DFT results

[transition-state theory on r²SCAN+rVV10 (no better than guessing on published processes)] bare Si(100), with buckled dimers (p(2×2)) versus amorphous Si3N4 with 4.3 NH2 and 4.3 NH per nm², initial uptake of SiHCl3 with no inhibitor, at 10 Pa precursor (remark: this method missed its lab check on sticking probabilities; first steps on ideal surfaces, not a film's selectivity; one patch of a glass that a learned potential made; the slab has a lower form; this approach missed its lab check on selectivity): rate of uptake on bare silicon normalised to that on Si₃N₄ (log10 of the ratio, 400 °C) = -0.3, rate of uptake on bare silicon normalised to that on Si₃N₄ (log10 of the ratio, 500 °C) = -0.1, rate of uptake on bare silicon normalised to that on Si₃N₄ (log10 of the ratio, 600 °C) = -0.2